Computed values

## interstitial F in amorphous In-Zn-O with an In/Zn atomic ratio of 1/1, at a site where it rests at charge -1 as a fluoride ion, with F bonded to Zn at 2.10 Å, Zn at 2.11 Å, In at 2.29 Å, Fermi level at the conduction band minimum, against ½F2
DD-PBE0 results
remark: a learned potential made the glass; not checked against measurements; one site in one model
E^f (q = -1): -2.69 eV

## Hf(NH₃)(a) → Hf(a) + NH₃(a) on the (100) face of HfN exposing both Hf and N
rev-vdW-DF2 results
remark: the program warned about an electronic state
Hf-N bond length in the transition state (breaking bond): 2.57 Å
abs(ν_imag) at the TS, rigid slab: 80 1/cm
net atomic Bader charges summed over the adsorbate in the transition state: 0.27 e
zero-point energy correction to the forward activation energy: -0.02 eV

## surface reaction CH₃N(C)CCHN(CH₂)CH₂(a) → CH₂N(CH₂)CHC(a) + CH₃NC(a) over Ni-terminated Ni₂Si(100) (δ phase, axes b < a < c)
harmonic transition-state theory on rev-vdW-DF2 results
remark: this method missed its lab check on barriers
log10 of the forward rate constant in s⁻¹ at 200 °C: 3.2
log10 of the forward rate constant in s⁻¹ at 300 °C: 5.1
log10 of the forward rate constant in s⁻¹ at 400 °C: 6.4
base-10 logarithm of the per-site reverse rate constant in s⁻¹ at 300 °C and unit coverages: 2.3

## dissociation of Mo(NH)(CO)₄* into Mo(CO)₄* and NH* on Mo/N-terminated β-Mo₂N(001)
optB88-vdW//rev-vdW-DF2 results
remark: this method puts whole depositions too far uphill; a bond is so stretched that an adsorbate may be little more than its pieces; a ligand is bound by another atom than usual
reaction energy relative to isolated adsorbed species, without coadsorbate interactions: -0.13 eV

## formation of [Sn(C₃H₂O₄)(OH)₂(H₂O)₂] from [Sn(OH)₄(H₂O)₂] and C₃H₄O₄ in aqueous solution with release of 2 H₂O, ligand, in any protonation state: malonate
DLPNO-CCSD(T)/CBS//B3LYP-D4 plus ωB97M-V/SMD solvation with no outer waters results
remark: not checked against measurements, and ωB97M-V/SMD's mean absolute error on binding constants is 8.1 log units
log_10 K (25 °C): 6.3

## elemental silicon (Si) (Fd-3m), Ga_Si at the ESF on the (111) plane, charge 0, with its carrier, as in a heavily doped crystal
r²SCAN (VASP) results
QTAIM charge of Ga in the site adjacent to the fault plane: 0.1 e
d_min(Ga–Si) at the site closest to the fault plane: 2.368 Å
Ga off-site displacement (site nearest the fault plane): 0.01 Å
Bader charge of Ga far from the fault: 0.1 e
shortest Ga–Si bond length far from the fault: 2.375 Å
distance of the Ga atom from its ideal site in the bulk-like region far from the fault: 0.01 Å

## amorphous SiO₂ with 4.1×10¹⁴ OH/cm², reaction O-H* + SiMe3(NEt2) → O-SiMe3* + HNEt2 (SiMe3(NEt2) = (diethylamino)trimethylsilane), 1.45 nm² cell, gas at 10 Pa
transition-state theory on ωB97M-V//r²SCAN+rVV10 results
remark: r2SCAN+rVV10 missed its lab check on sticking probabilities; one patch of a glass that a learned potential made; the reference surface relaxed to a lower form; the slab has a lower form
lg(k_rev/s⁻¹), T = 250 °C: 1.1
log10 of the probability of reaction per gas-surface collision at 250 °C: -2.3

## polar orthorhombic (Pca21) ZrO2 with Y on 3.12% of the cation sites, Ga on 3.12% of the cation sites and compensating vacancies on 1.56% of the O sites, stress-free, one quasi-random Zr30YGaO63 cell, uniform polarization reversal through the tetragonal structure
DFT (PBEsol) results
remark: not checked against measurements
energy of the switched state relative to the initial state, with the dopant sites unchanged: 20.3 meV per formula unit
half of the polarisation reversal 2P_s along the c-axis: 43.6 μC/cm²

## amorphous 1:3:2 indium-gallium-zinc oxide, O atom (bonded to 2 Ga and 1 Zn at 1.84 to 2.01 Å), defect-free, quenched sample 1
DFT (r2SCAN) results
remark: such values missed their lab check; a learned potential made the glass
¹⁷O QCC (C_Q): 6.24 MHz
electric field gradient asymmetry parameter: 0.46

## amorphous 1:1:2 indium-gallium-zinc oxide, O atom (bonded to 3 In; 3.34 Å from the defect) at an O vacancy (charge 0; the missing O was bonded to 1 In, 1 Ga and 2 Zn; nearest metals Zn at 1.6 Å, Zn at 1.7 Å, In at 2.1 Å, Ga at 2.9 Å and Ga at 3.7 Å)
DFT (r2SCAN) results
remark: not checked against measurements; a learned potential made the glass; includes a lasting rearrangement of the glass; with the core hole its sign may differ
O 1s XPS binding energy shift (initial-state approximation) referenced to the mean of all O sites in the defect-free film: -0.21 eV
initial-state contribution to the O 1s binding energy shift, referenced to the same atom with no defect present: 0.07 eV

## pristine RuAl (110) facet, N atom (bonded to 2 Ru and Al of the surface) of reacted NF3 (split into N (on Al and Ru) and 3 × F (on Al and Ru)), coverage 1.00 per nm²
PBEsol ΔSCF on r²SCAN+rVV10 geometries results
remark: its lab check passed, but had no case like this; other products may be lower
BE(N 1s) relative to the Fermi edge with single-line experimental calibration: 397.27 eV

## polar orthorhombic (Pca21) Hf0.5Zr0.5O2 with Ce on 6.25% of the cation sites, (001) film at +2% biaxial strain, one quasi-random Hf15Zr15Ce2O64 cell
DFT (r2SCAN) results
remark: not checked against measurements
cell parameter a: 5.392 Å
b lattice parameter: 5.180 Å
unit-cell dimension along the c axis: 5.051 Å

## amorphous 1:1:4 indium-gallium-zinc oxide, O atom (neighbours Ga at 1.90 Å (which has 4 O), Zn at 1.94 Å (4 O), Zn at 1.98 Å (3 O), Zn at 2.06 Å (4 O); 3.45 Å from the defect) at an O vacancy (charge 0; the missing O was bonded to 4 Zn; nearest metals Zn at 1.5 Å, Zn at 1.8 Å, Zn at 1.9 Å, Zn at 2.8 Å and Zn at 3.3 Å)
LAK on r²SCAN geometries results
remark: such values missed their lab check; a learned potential made the glass
¹⁷O QCC (C_Q): -1.14 MHz
electric field gradient asymmetry parameter: 0.49

## reaction Ru(acac)2(CO)2(g) + 8/3 SiH2I2(g) → RuSi(s) + SiI4(g) + 2 CH3CHO(g) + 4/3 CH3CCH(g) + 2/3 SiI2(g) + 4 CO(g) + 3 H2(g), acac: acetylacetonate
rev-vdW-DF2 results
remark: this method missed its lab check, putting depositions too far uphill
ΔE_rxn (electronic): 7.59 eV
reaction free energy at 200 °C with each gas at 1 bar: 0.93 eV
reaction free energy at 300 °C with each gas at 1 bar: -0.30 eV
reaction free energy at 400 °C with each gas at 1 bar: -1.53 eV

## niobium gallium carbide MAX phase (P6₃/mmc), r2SCAN structure
r²SCAN + Boltzmann transport with a constant mean free path results
remark: this method missed its lab check; so anisotropic that a polycrystal's value can lie far from the mean
effective carrier density derived from the magnitude of the averaged Hall coefficient at 295 K: 14.0 ×10²² cm⁻³
Hall mobility per nm of mean free path at 295 K: 0.337 cm²/Vs

## TiN(100) (clean surface), reaction MoO2Cl2 → MoO2Cl* + Cl* at a full inhibitor layer of bis(dimethylamino)dimethylsilane (bound by SiMe2(NMe2)2 → SiC4H12N* + C2H6N*; 1.1 per nm²), 1.78 nm² cell
r²SCAN+rVV10 results
remark: not checked against measurements
reaction energy with the products still adsorbed, referenced to the separated reactants: -4.14 eV